Computed values

Q: What does WC give for AuScSe2 [I41/amd] (remark: doubtful: it includes the strain energy of another functional's geometry)?
A: The ΔEf is -0.89 eV atom⁻¹.